- Ca2UCdO6 (Fm-3m): DFT-PBEsol ΔH_f -2.5 eV/atom
- B19 MoIr (Pmma): DFT-r2SCAN ΔH_f -0.3 eV/atom
- La₂PdAuO₆ (R-3, no. 148): SOGGA (remark: doubtful: it includes the strain energy of another functional's geometry) ΔH_f -1.8 eV/atom
- ZrSn₂Se₆ (P-31m, no. 162): r2SCAN+D3(BJ) ΔH_f -0.7 eV/atom